DFT results

We ran GGA-PBEsol on Nb6Mo4CoRu (I4/mmm) and found that its mixing enthalpy with respect to P4/mmm Nb3Mo2Co and P4/mmm Nb3Mo2Ru is 8.960 meV atom⁻¹, its Poisson's ratio (Voigt–Reuss–Hill average) is 0.360, its aggregate compressional wave velocity VP is 5.767 km s⁻¹, its polycrystalline shear wave velocity is 2.695 km s⁻¹ and its θD from elastic constants is 359.7 K.